DFT results

AgLiCdSiSe4 (I-4) by GGA-PBEsol -> onset of strong absorption (10 per μm) 2.306 eV, reflectance at 589 nm 27.08 %, refractive index at 589 nm 3.143, extinction coefficient at 589 nm 0.280, refractive index at 193 nm 2.214, extinction coefficient at 193 nm 1.812
barium copper nickel fluoride (BaCuNiF6) (C2) by r²SCAN -> onset of strong absorption (10 per μm) 5.851 eV, reflectance at 589 nm 4.380 %, refractive index at 589 nm 1.529, extinction coefficient at 589 nm 0.000, refractive index at 193 nm 1.581, extinction coefficient at 193 nm 0.225
MgAsSe3 (R-3) by r2SCAN+rVV10 -> onset of strong absorption (10 per μm) 2.225 eV, reflectance at 589 nm 31.66 %, refractive index at 589 nm 3.564, extinction coefficient at 589 nm 0.174, refractive index at 193 nm 2.517, extinction coefficient at 193 nm 1.561
pyrochlore Lu2Zr2O7 (Fd-3m) by r²SCAN -> onset of strong absorption (10 per μm) 4.925 eV, reflectance at 589 nm 13.65 %, refractive index at 589 nm 2.172, extinction coefficient at 589 nm 0.000, refractive index at 193 nm 2.655, extinction coefficient at 193 nm 0.774